According to r2SCAN+rVV10, KSbBr₄ (space group P2/c) has a density of 3.90 g/cm³, an energy above competing phases of 25 meV/atom and a cohesive energy of 2.71 eV/atom.
At the r2SCAN+rVV10 level, α-caesium tetraiodocadmate shows a density of 4.43 g/cm³, an energy above competing phases of -5 meV/atom and a cohesive energy of 2.59 eV/atom.
According to DFT-r2SCAN, SnSb₂Te (space group R3m) has a volume of 33 Å³ per atom.
At the DFT-r2SCAN level, AlZn₄PS₄ (space group I4̄) shows an electron effective mass of 0.21 electron masses.
According to DFT-HSE06, Ta₃Pb₂CsO₁₀ (space group P4/mmm) has a theoretical band gap of 3.2 eV.
At the r2SCAN+rVV10 level, NbCo₃O₆ (space group R3) shows a volume of 10 Å³ per atom.
According to rev-vdW-DF2, CF₅Cl (space group Pm) has a density of 1.90 g/cm³ and an energy above competing phases of 54 meV/atom.
At the r2SCAN+U, averaged at 300 K level, MgAlCrO4 (space group Imma) shows a mean hole mass of 3.45 mₑ.